DFT results

Crystal; System; Functional; Remark; Result
TiN(001)/a-HfO₂/TiN(001) stack; model's 8 Hf atoms bonded to five O and one N in the amorphous HfO2 in a stack; PBEsol on r2SCAN geometries; "atoms' shifts narrowly missed their lab check; one small model of the interface; the stack has a lower, rebuilt form; the shift's zero is unsure by a few tenths of an eV; the frozen core made Hf's shifts 21% too large in test molecules"; "mean Hf 4f binding energy shift in the initial-state approximation, relative to the average binding energy in amorphous HfO₂ at 3–5.5 Å from the metal -0.49 eV; Hf 4f ΔBE (initial state, min) vs. the a-HfO₂ average at 3–5.5 Å from the metal -0.74 eV; upper end of the range of initial-state Hf 4f XPS shifts relative to the mean line 3 to 5.5 Å away from the metal in amorphous HfO₂ -0.14 eV"
monoclinic HfO₂(001) film with TaN(001) top and bottom electrodes; model's 4 Hf atoms bonded to five O and one N in the monoclinic HfO2(001) in a stack; PBEsol on r2SCAN geometries; "atoms' shifts narrowly missed their lab check; one small model of the interface; the stack has a lower, rebuilt form; the shift's zero is unsure by a few tenths of an eV; the frozen core made Hf's shifts 21% too large in test molecules"; "site-averaged Hf 4f core-level binding-energy shift (initial-state approximation, referenced to the mean for monoclinic HfO₂(001) sites 3 to 5.5 Å from the metal) -0.21 eV; lowest initial-state Hf 4f XPS chemical shift, referenced to the average peak position in monoclinic HfO₂(001) between 3 and 5.5 Å from the metal -0.41 eV; highest Hf 4f binding energy shift excluding final-state effects, measured from the average line 3 to 5.5 Å away from the metal in monoclinic HfO₂(001) 0.08 eV"
Ti₃AlC(001)/a-HfO₂/Ti₃AlC(001) stack; model's 3 Hf atoms bonded to five O, one Al and one Ti in the amorphous HfO2 in a stack; PBEsol on r2SCAN geometries; "atoms' shifts narrowly missed their lab check; one small model of the interface; the stack's own moments are left out; the shift's zero is unsure by a few tenths of an eV; the frozen core made Hf's shifts 21% too large in test molecules"; "mean Hf 4f binding energy shift in the initial-state approximation, relative to the average binding energy in amorphous HfO₂ at 3–5.5 Å from the metal -0.97 eV; Hf 4f ΔBE (initial state, min) vs. the a-HfO₂ average at 3–5.5 Å from the metal -1.25 eV; upper end of the range of initial-state Hf 4f XPS shifts relative to the mean line 3 to 5.5 Å away from the metal in amorphous HfO₂ -0.72 eV"